Calculated properties

As1 F7 Rb3 (No. 127) / r2SCAN / calculated energy gap 0.9 eV
C2 Ga1 Ir1 V4 (No. 187) / r2SCAN / L* value 82 / CIE a* 1 / CIELAB b* 4 / metric chroma C*_ab 4
As2 Cu1 Y1 Zn1 (No. 156) / HSE06 / calculated minimum direct band gap 1.18 eV / calculated band gap including spin-orbit coupling 0.39 eV
Ni2TaAl (P63/mmc) / r2SCAN / total magnetic moment per atom 0.0 μB per atom